Computed values

* Ta2VC3(110) surface (I4/mmm, #139), film 8.8 angstroms in thickness: DFT (PBE) density of states within about 0.2 eV of the Fermi energy 0.481 states/eV per atom
* TiNbN2(11-20) surface (P-6m2, #187), film 8.8 angstroms in thickness: DFT (PBE) (remark: doubtful: the run may have ended in a false, metastable or unconverged electronic or spin state) density of states within about 0.2 eV of the Fermi energy 0.595 states/eV per atom, spin polarization near E_F 4.71 %, largest on-site spin moment 0.289 Bohr magnetons
* CoSi2, (111) film, about 12 Å thick, with Cu for the outermost Si: DFT (PBEsol) density of states within about 0.2 eV of the Fermi energy 0.457 states/eV per atom
* tetragonal WSi2(001) surface, film 11.7 angstroms in thickness: DFT (PBE) density of states within about 0.2 eV of the Fermi energy 0.496 states/eV per atom
* VNbC2(10-10) surface (R-3m, #166), film 3.6 angstroms in thickness: DFT (PBE) density of states within about 0.2 eV of the Fermi energy 0.583 states/eV per atom
* Fe2Si(001) surface (I4/mmm, #139), film 8.8 angstroms in thickness: WC density of states within about 0.2 eV of the Fermi energy 1.006 states/eV per atom, spin polarization near E_F -37.21 %, largest on-site spin moment 2.125 Bohr magnetons
* FeNiB2 (Amm2), (010) surface, 7.1 Å film: RPBE density of states within about 0.2 eV of the Fermi energy 0.520 states/eV per atom, spin polarization near E_F -13.70 %, largest on-site spin moment 2.135 Bohr magnetons
* CoNiGeSi(110) surface (Pmm2, #25), film 6.7 angstroms in thickness: r2SCAN meta-GGA (remark: doubtful: the cell's symmetry or starting geometry may have kept it from a lower structure) density of states within about 0.2 eV of the Fermi energy 0.662 states/eV per atom
* RuP(100) surface (Pnma, #62), film 8.2 angstroms in thickness: DFT (PBE) density of states within about 0.2 eV of the Fermi energy 0.785 states/eV per atom
* Zn, (10-10) thin film, slab thickness of about 12 Å: DFT-LDA density of states within about 0.2 eV of the Fermi energy 0.284 states/eV per atom
* BeHg2Zn (P21), (001) surface, 12.6 Å film: DFT (PBEsol) density of states within about 0.2 eV of the Fermi energy 0.325 states/eV per atom
* TiN(10-10) surface (P63/mmc, #194), film 5.0 angstroms in thickness: DFT (PBEsol) density of states within about 0.2 eV of the Fermi energy 0.390 states/eV per atom
* MoSi2C3(010) surface (Imm2, #44), film 4.8 angstroms in thickness: r2SCAN meta-GGA density of states within about 0.2 eV of the Fermi energy 0.140 states/eV per atom
* LiSc(110) surface (P4/mmm, #123), film 12.5 angstroms in thickness: WC density of states within about 0.2 eV of the Fermi energy 1.425 states/eV per atom
* Pd2LiBi(110) surface (Fm-3m, #225), film 9.1 angstroms in thickness: DFT (PBEsol) density of states within about 0.2 eV of the Fermi energy 0.462 states/eV per atom
* NiAgIn3(11-20) surface (P3m1, #156), film 7.0 angstroms in thickness: DFT-LDA density of states within about 0.2 eV of the Fermi energy 0.482 states/eV per atom
* HfTi3(110) surface (P4/mmm, #123), film 6.4 angstroms in thickness: DFT-LDA density of states within about 0.2 eV of the Fermi energy 2.109 states/eV per atom
* Ta2NbGe3Si3(001) surface (C2, #5), film 6.7 angstroms in thickness: DFT (PBE) density of states within about 0.2 eV of the Fermi energy 0.760 states/eV per atom
* TiGeSi(001) surface (C2/c, #15), film 8.6 angstroms in thickness: r2SCAN meta-GGA density of states within about 0.2 eV of the Fermi energy 0.605 states/eV per atom
* CoNi2Si6(10-10) surface (P-3m1, #164), film 13.0 angstroms in thickness: DFT (PBEsol) density of states within about 0.2 eV of the Fermi energy 0.306 states/eV per atom
* WPt3(100) surface (I4/mmm, #139), film 7.8 angstroms in thickness: DFT (PBE) density of states within about 0.2 eV of the Fermi energy 0.641 states/eV per atom
* FeO(101) surface (P42/mmc, #131), film 4.8 angstroms in thickness: DFT (PBEsol) (remark: not the ground state) density of states within about 0.2 eV of the Fermi energy 0.647 states/eV per atom, spin polarization near E_F -82.38 %, largest on-site spin moment 3.099 Bohr magnetons
* TiTaC (Imma), (110) surface, 8.7 Å film: DFT (PBE) density of states within about 0.2 eV of the Fermi energy 0.631 states/eV per atom
* MoP(10-10) surface (P63/mmc, #194), film 5.5 angstroms in thickness: PW91 density of states within about 0.2 eV of the Fermi energy 0.747 states/eV per atom